Calculated properties

[DD-PBE0 on HSE06 geometries] hexagonal gallium mononitride, arsenic substitutional on nitrogen, charge +1, spin 1/2, about C1 symmetry, nucleus: N with 4 Ga at 1.91 to 1.97 Å, 3.23 Å from the atom with the most spin: isotropic part of the nitrogen-14 hyperfine tensor = 7.49 MHz, ¹⁴N anisotropic hyperfine constant b (A∥ = a + 2b) = 5.25 MHz, quadrupolar coupling constant CQ for nitrogen-14 = -0.47 MHz, ∫(ρ↑ − ρ↓) dV over the atom's Voronoi cell = 0.098 electrons